crystal & space group & case & method & result \\
\hline
monoclinic NiTi7N8 & P21/m, No. 11 & double counting: fixed, bands: r2scan, kelvin: 600 & r²SCAN+DMFT at 600 K with a fixed double counting & minimum of the magnetic-ion character at the VBM and at the CBM (DMFT, 0 if gapless or if the gap is set by a wide band) 0.00 % \\
tetragonal GaTiTaO6(110) & P42nm, No. 102 & - & r²SCAN & E_surf 0.83 J/m² \\